When GeNb2O6 (Cc) is calculated with r2SCAN, the electron density-of-states effective mass is 6.7 m_e, the N_C (300 K) is 4.4e+20 per cm³, the energy difference between the first and second conduction bands is 0.18 eV, the m_h is 2.0 m_e, the valence-band density-of-states effective mass is 3.3 m_e and the 300 K effective density of valence-band states N_V is 1.5e+20 per cm³. We ran r2SCAN on LiMgScF6 (P42nm) and found that its electron density-of-states effective mass is 9.7 m_e, its N_C (300 K) is 7.6e+20 per cm³, its energy difference between the first and second conduction bands is 0.00 eV, its m_h is 3.7 m_e, its valence-band density-of-states effective mass is 3.5 m_e and its 300 K effective density of valence-band states N_V is 1.7e+20 per cm³. We ran r2SCAN+rVV10 on Ba2 S5 Sb2 (Ima2) and found that its electron density-of-states effective mass is 0.66 m_e, its N_C (300 K) is 1.3e+19 per cm³, its energy difference between the first and second conduction bands is 0.01 eV, its m_h is 0.21 m_e, its valence-band density-of-states effective mass is 0.20 m_e and its 300 K effective density of valence-band states N_V is 2.2e+18 per cm³. When Tl2RuBr2F4 (P-1) is calculated with r2SCAN, the electron density-of-states effective mass is 13 m_e, the N_C (300 K) is 1.2e+21 per cm³, the energy offset of the next same-spin conduction band is 0.00 eV, the m_h is 8.7 m_e, the valence-band density-of-states effective mass is 7.6 m_e and the 300 K effective density of valence-band states N_V is 5.3e+20 per cm³.